| Crystal | Symmetry | System | Theory | Remark | Result |
|---|---|---|---|---|---|
| monoclinic Nb1 Ni1 P1 Zr1 | P2_1/m, No. 11 | Ni_Zr^× defect, supercell size: 32 atoms | r2SCAN+rVV10 | - | density of states within about 0.4 eV of the Fermi energy 0.677 states/eV per atom |
| Ca3Al4Sn2 | P31m | - | MS-PBEl | - | density of states within about 0.4 eV of the Fermi energy 0.325 states/eV per atom |
| trigonal aluminum (Al) | P31m, No. 157 | v_Al^× defect (site 3 of 4), supercell size: 54 atoms | GGA-PBEsol | - | density of states within about 0.4 eV of the Fermi energy 0.451 states/eV per atom |
| 1T-tantalum disulfide | - | Mo_Ta defect, 1 out of 9 | r2SCAN+D3(BJ) | doubtful: a reported test of magnetic order or of stability may not show what is said of it | density of states within about 0.4 eV of the Fermi energy 0.347 states/eV per atom |
| trigonal C8 Hf5 Zr3 | P3m1, No. 156 | v_C^× defect (site 8 of 8), supercell size: 48 atoms | GGA-PBEsol | - | density of states within about 0.4 eV of the Fermi energy 0.212 states/eV per atom |
| tetragonal Al2 Ir4 Mo1 W1 | P4/mmm, No. 123 | - | r2SCAN-L | - | density of states within about 0.4 eV of the Fermi energy 0.348 states/eV per atom |
| tetragonal Ag2 La4 O1 | I4/mmm, No. 139 | La_Ag^× defect, supercell size: 35 atoms | HSE | - | density of states within about 0.4 eV of the Fermi energy 0.675 states/eV per atom |
| Sn5PbSe8 | C2/m | - | r2SCAN+rVV10 | - | density of states within about 0.4 eV of the Fermi energy 0.440 states/eV per atom |
| monoclinic C3 N5 Ta3 W5 | Pm, No. 6 | v_C^× defect (next to 3 Ta and 2 W), supercell size: 32 atoms | HSE | - | density of states within about 0.4 eV of the Fermi energy 0.274 states/eV per atom |
| tetragonal Al4 Ni1 Rh2 Ru1 | P4mm, No. 99 | v_Rh^× defect (8-fold site), supercell size: 32 atoms | GGA-PBEsol | - | density of states within about 0.4 eV of the Fermi energy 0.367 states/eV per atom |
| AuGeAs2 | I-42d | - | r2SCAN+rVV10 | - | density of states within about 0.4 eV of the Fermi energy 0.399 states/eV per atom |
| orthorhombic Mg1 N1 Zr3 | Pmmm, No. 47 | Zr_Mg^× defect, supercell size: 30 atoms | EV93 | - | density of states within about 0.4 eV of the Fermi energy 0.715 states/eV per atom |
| orthorhombic O5 Ru1 W1 | Pmma, No. 51 | P_O defect (next to 2 Ru), 1 out of 20 | GGA-PBEsol | - | density of states within about 0.4 eV of the Fermi energy 0.269 states/eV per atom |
| trigonal Al6 Co1 Cu2 Rh1 | P3m1, No. 156 | Rh_Al^× defect (next to 6 Al, 3 Co, 1 Cu and 1 Rh), supercell size: 30 atoms | HISS | - | density of states within about 0.4 eV of the Fermi energy 0.308 states/eV per atom |
| tetragonal Co1 Mg1 N1 Ni2 | P4/mmm, No. 123 | - | vdW-DF2 | - | density of states within about 0.4 eV of the Fermi energy 0.730 states/eV per atom; spin polarisation near the Fermi level -23.73 %; largest on-site spin moment 1.190 μB |
| half-Heusler MgNiSb | - | Ag_Mg defect, 1 out of 8 | BLYP | - | density of states within about 0.4 eV of the Fermi energy 0.511 states/eV per atom |
| Ti8CO4 | P-4m2 | neutral Ti interstitial, 26-atom cell | r²SCAN | - | density of states within about 0.4 eV of the Fermi energy 0.549 states/eV per atom |
| trigonal In3 P1 Sb2 | P-3m1, No. 164 | In_i^× defect, supercell size: 24 atoms | HISS | - | density of states within about 0.4 eV of the Fermi energy 0.339 states/eV per atom |
| tetragonal As4 Au1 Ba2 Cu3 | P-4m2, No. 115 | v_As^× defect (site 2 of 3), supercell size: 40 atoms | r²SCAN | - | density of states within about 0.4 eV of the Fermi energy 0.363 states/eV per atom |
| rhombohedral Al8 Ca3 La1 | R3m, No. 160 | v_Al^× defect (site 2 of 4), supercell size: 48 atoms | HSE12s | - | density of states within about 0.4 eV of the Fermi energy 0.438 states/eV per atom |
| orthorhombic C4 Nb1 Sc1 Ti1 Zr1 | Imma, No. 74 | - | r2SCAN+rVV10 | - | density of states within about 0.4 eV of the Fermi energy 0.164 states/eV per atom; mixing energy relative to ScZr2NbC4 and ScTi2NbC4 in the Imma structure 38.81 meV per atom |
| Ti4IrRh | P4/mmm | neutral Rh-on-Ir antisite, 24-atom cell | HSE12s | - | density of states within about 0.4 eV of the Fermi energy 0.372 states/eV per atom |
| HfMoPt4Si6 | Pm | Ga substituting for Si (next to 2 Hf, 2 Mo and 2 Pt), 1 in 12 | r2SCAN+D3(BJ) | - | density of states within about 0.4 eV of the Fermi energy 0.296 states/eV per atom |
| Pt7Pd | Fm-3m | - | r2SCAN+SOC | - | density of states within about 0.4 eV of the Fermi energy 1.393 states/eV per atom |